Calculated properties

formula & space group & functional & remark & energy of mixing from K3Ag3P2 and K3Ag3As2 in the R-3m structure [meV/atom] \\
\hline
K$_3$Ag$_3$AsP & R3m & HISS & doubtful: it includes the strain energy of another functional's geometry & 1.045 \\